First-principles data

Within DFT-PBEsol, Mg5ZnO6 (#12) is found to have a shortest distance from Mg to its first shell of neighbours of 2.093 Å and a longest distance from Mg to its first shell of neighbours of 2.116 Å.
MgCd2ZnO4 (Pm) was studied in DFT (r2SCAN), where its shortest distance from Mg to its first shell of neighbours equals 1.955 Å and its longest distance from Mg to its first shell of neighbours equals 1.989 Å.
Within DFT-PBEsol, MgCo3O4 (#10) is found to have a shortest distance from Mg to its first shell of neighbours of 2.077 Å and a longest distance from Mg to its first shell of neighbours of 2.084 Å.
Within PBE+D3(BJ), MgSn2O3 (#11) is found to have a shortest distance from Mg to its first shell of neighbours of 1.986 Å and a longest distance from Mg to its first shell of neighbours of 2.030 Å.
MgCdZn4O6 (#8) was studied in DFT-PBE, where its shortest distance from Mg to its first shell of neighbours equals 1.948 Å and its longest distance from Mg to its first shell of neighbours equals 2.012 Å.
MgZn5O6 (#8) was studied in DFT-PBE, where its shortest distance from Mg to its first shell of neighbours equals 1.979 Å and its longest distance from Mg to its first shell of neighbours equals 1.997 Å.
Within DFT-PBE, MgHfTa2O8 (#5) is found to have a shortest distance from Mg to its first shell of neighbours of 2.100 Å and a longest distance from Mg to its first shell of neighbours of 2.267 Å.
MgCd4O5 (#8) was studied in DFT-PBEsol, where its shortest distance from Mg to its first shell of neighbours equals 1.972 Å and its longest distance from Mg to its first shell of neighbours equals 2.010 Å.
MgZn7O8 (Pm) was studied in DFT-PBE, where its shortest distance from Mg to its first shell of neighbours equals 1.980 Å and its longest distance from Mg to its first shell of neighbours equals 1.996 Å.
Within DFT-PBEsol, Mg6O5S (P2/m) is found to have a shortest distance from Mg to its first shell of neighbours of 2.079 Å and a longest distance from Mg to its first shell of neighbours of 2.362 Å.
Mg4Se3Te (Cm) was studied in DFT-PBEsol, where its shortest distance from Mg to its first shell of neighbours equals 2.564 Å and its longest distance from Mg to its first shell of neighbours equals 2.756 Å.
Within DFT-PBEsol, MgZn7Te8 (Pm) is found to have a shortest distance from Mg to its first shell of neighbours of 2.727 Å and a longest distance from Mg to its first shell of neighbours of 2.764 Å.
Within DFT-PBE, Mg5Se2Te3 (#12) is found to have a shortest distance from Mg to its first shell of neighbours of 2.719 Å and a longest distance from Mg to its first shell of neighbours of 3.059 Å.
Within DFT-PBE, MgZn5S6 (Cm) is found to have a shortest distance from Mg to its first shell of neighbours of 2.421 Å and a longest distance from Mg to its first shell of neighbours of 2.452 Å.
Within DFT (r2SCAN), MgMo4Al (#12) is found to have a shortest distance from Mg to its first shell of neighbours of 2.852 Å and a longest distance from Mg to its first shell of neighbours of 3.263 Å.
Within PBE+D3(BJ), Mg2ZnCl6 (#12) is found to have a shortest distance from Mg to its first shell of neighbours of 2.497 Å and a longest distance from Mg to its first shell of neighbours of 2.497 Å.